First-principles data

| formula | symmetry | case | functional | remark | result |
|---|---|---|---|---|---|
| Ca3MgNi8O16 | #6 | - | r2SCAN | - | density ρ 5.44 g/cm³; E_hull (compound itself excluded from the hull) 22 meV atom⁻¹; cohesive energy 4.92 eV per atom; density of states at the Fermi level 0.24 per eV per atom |
| Sc2S3 | #12 | - | r2SCAN | - | net spin moment 0.00 Bohr magnetons per atom |
| ZnW6O12 | R-3 | - | r2SCAN | - | density ρ 9.92 g/cm³; E_hull (compound itself excluded from the hull) 63 meV atom⁻¹; cohesive energy 6.33 eV per atom |
| Ag2MgGeTe4 | #31 | temperature: 900, bands: hse06, carriers: holes, doping: 19 | r2SCAN's bands fitted to HSE06's (with spin-orbit coupling) | - | bandgap of the input band structure (HSE06 with SOC) 0.78 eV |
| LaI3 | #167 | - | r2SCAN with the gap of HSE06, with independent particles | - | largest principal refractive index at 450 nm 2.22 |
| cubic antiperovskite Ni3ZnN | - | - | r2SCAN, for the best-conducting or the mean polarisation | above a zero of ε1 at 1.28 eV that is too damped to count | first plasmon energy Ep (best-conducting or mean polarisation) 13.62 eV |
| Rb3C6F2 | P-3m1 | - | r2SCAN | - | formation enthalpy -1.06 eV per atom |
| Na3SrTa4O12 | #204 | - | r2SCAN | - | K0 150 GPa |